| Formula | Symmetry | System | Functional | Remark | Result |
|---|---|---|---|---|---|
| Ca₆K₂Si₄O₁₅ | P2/c | Al at the Si position, 4g site at (0.22, 0.21, 0.24) | r²SCAN with HSE06 band edges | - | E_ZPL (electron capture, initial charge 0) 5.37 eV; structural relaxation energy after a defect of charge 0 captures an electron 0.91 eV; mean phonon energy ħω for electron capture at q = 0 67 meV; lower bound on the Huang–Rhys factor S for electron capture in charge state 0 13.7; classical barrier for nonradiative electron capture in the 0 charge state 5.45 eV; PL peak position for radiative electron capture by the 0 charge state 4.46 eV |
| In₂Ba₃P₄ | C2/c | - | r²SCAN+rVV10 | - | calculated VBM–CBM gap 1.48 eV |
| carbon | - | As–vacancy pair moving on the C sublattice, diamond-cubic, singly negative | RPA+ on HSE06's orbitals | r2SCAN's barrier changed by -0.77 eV from the smaller supercell to the larger, so it may not be converged in the cell's size; r2SCAN's value in the smaller cell, where this and the later corrections are taken, differs from the larger cell's by 0.47 eV; HSE06's own value at that k-point differs by 0.67 eV from that with the cell's usual sampling, so the defect's levels disperse or its state differs; The program warned of gap_may_close; this method missed its lab check | migration barrier in all three dimensions 8.64 eV |
| PrNaTe₂ | Fd3̄m | Te self-interstitial, in the growth environment that most promotes this defect | r²SCAN+rVV10 with HSE06 band edges | - | energy of formation for net charge +2 with the electron chemical potential at the VBM 1.19 eV; energy of formation for net charge +1 with the electron chemical potential at the VBM 1.74 eV; energy of formation for net charge 0 with the electron chemical potential at the VBM 2.02 eV |
| MgB₂C₂ | Cmce | Sm at the Mg position, frac. coords [0, 0.22, 0.49], Wyckoff symbol 8f | r²SCAN with HSE06 band edges | - | emission linewidth at 300 K for hole capture by the 0 charge state 0.28 eV |
| Ir₂CeSi₂ (101) surface | I4/mmm | outermost layer half a layer of Ce, subsurface Ir | DFT (r2SCAN) | - | mean tensile surface stress (τ11 + τ22)/2 0.3 N/m |
| IrRhLaGe₂ (001) surface | P4/nmm | outermost layer La, subsurface Ir | DFT (r2SCAN) | - | work function φ 1.89 eV |
| W₂Zn₂SrBa₃O₁₂ | R3m | Sr monovacancy | r²SCAN with HSE06 band edges | further charges may be stable | transition level ε(4+/2+) measured from the VBM 0.02 eV; transition level ε(4+/2+) measured down from the CBM 4.46 eV; transition level ε(2+/2−) measured from the VBM 0.94 eV; transition level ε(2+/2−) measured down from the CBM 3.54 eV |
| titanium dioxide-II | Pbcn | interstitial H atom, in the growth environment that most promotes this defect | r²SCAN with HSE06 band edges | further charges may be stable | energy of formation for net charge +1 with the electron chemical potential at the VBM -2.27 eV; energy of formation for net charge 0 with the electron chemical potential at the VBM 1.49 eV; energy of formation for net charge -1 with the electron chemical potential at the VBM 6.54 eV |
| UAgRbS₃ (010) surface | Cmcm | outermost layer Rb, subsurface 2 S | r²SCAN+rVV10 | - | calculated Eg(surface) 0.24 eV |
| orthorhombic perovskite lanthanum gallate | - | O monovacancy, Wyckoff position 8d at (0.23, 0.54, 0.73) | r²SCAN with HSE06 band edges | further charges may be stable | E_ZPL (hole capture, initial charge +1) 3.27 eV; Franck–Condon relaxation energy on hole trapping by the +1 charge state 1.02 eV; average phonon energy ⟨ħω⟩ for hole trapping at a defect of charge +1 49 meV; Huang–Rhys factor S (lower bound, hole capture, q = +1) 20.8; classical hole capture barrier (q = +1) 1.23 eV; free-to-bound emission peak (radiative hole capture, initial q = +1) 2.24 eV |
| zincblende gallium phosphide | - | complex of Te at the P position and Si at the Ga position | DFT (r2SCAN) | - | metastable transition level ε(2+/+) measured from the VBM 1.27 eV; metastable transition level ε(+/0) measured from the VBM 1.15 eV |
| HZO | Cmmm | Ge at the Zr position, in the growth environment that most promotes this defect | r²SCAN with HSE06 band edges | - | defect formation energy with EF halfway between the VBM and CBM 0.90 eV |
| Fe₂Se₃S (100) surface | Pm | outermost layer Se, subsurface Fe, from the bulk band edges | DFT (r2SCAN) | - | valence band maximum below the vacuum level 5.47 eV |
| Hf₄BN₃ (210) surface | Pm3̄m | outermost layer Hf₂N₂, subsurface Hf₂BN and, on the other side, outermost layer Hf₂BN, subsurface Hf₂N₂ | DFT (r2SCAN) | - | mean E_surf 2.48 J/m^2; mean tensile surface stress τ (in-plane average) 1.5 N/m |
| dreyerite (BVO) | - | neutral vanadium monovacancy, in the vanadium-rich limit | DFT (r2SCAN) | - | E_form 11.65 eV |